N on O's site in amorphous In-Zn oxide (In:Zn = 1:1), at an O site originally bonded to In at 2.08 Å, In at 2.09 Å, In at 2.26 Å, In at 2.33 Å, Fermi level at the conduction band minimum, against ½N2 and ½O2 by HSE06 (relaxed in HSE06) (remark: a learned potential made the glass; not checked against measurements, and a related check on crystals missed; one site in one model; includes a lasting rearrangement of the glass) => formation energy in charge state -1 4.49 eV
F-doped amorphous Ga-Zn-O (one F_O, Ga:Zn = 2:1), at an O site originally bonded to Ga at 1.85 Å, Ga at 2.03 Å, Zn at 2.12 Å, Zn at 2.15 Å, Fermi level at the conduction band minimum, against ½F2 and ½O2 by HISS (remark: a learned potential made the glass; not checked against measurements; one site in one model; includes a lasting rearrangement of the glass) => formation energy in charge state -1 0.37 eV
Mo(NH3)F2 on β-Mo2N(001) with both Mo and N atoms in the terminating layer by optB88-vdW//rev-vdW-DF2 (remark: the same calculation in rev-vdW-DF2 missed its lab check) => formation energy (reference phases: Mo(s), HF(g), NH3(g), H2(g)) -3.36 eV
Ir(111)-adsorbed SiH2N(C(CH3)(NCH3))(CH3) by optB88-vdW//rev-vdW-DF2 (remark: the same calculation in rev-vdW-DF2 missed its lab check) => formation energy with CH4(g), NH3(g), SiH4(g) and H2(g) as reference species 1.20 eV